Simulation summary

We ran DFT (LDA) on InAl₂Sb₃ in I-4m2, #119 (remark: doubtful) and found that its static dielectric constant κ is 15.2.

When TeSe₅ in P1, #1 (-3% strain along [001], no Poisson relaxation) is calculated with DFT (PBEsol) (remark: doubtful), the static dielectric constant κ is 44.9.